1. metallic rhodium (Fm-3m, cubic), S interstitial migration, p(H2S) = p(H2) = 1 bar, assuming a dilute solution and no compound formation: r2SCAN + harmonic transition-state theory (remark: not checked against measurements; the small cell strains the saddle, raising its energy) common logarithm of the permeability coefficient in atoms per metre per second at 100 °C -33.3, common logarithm of the permeability coefficient in atoms per metre per second at 400 °C -9.7, common logarithm of the permeability coefficient in atoms per metre per second at 800 °C 1.4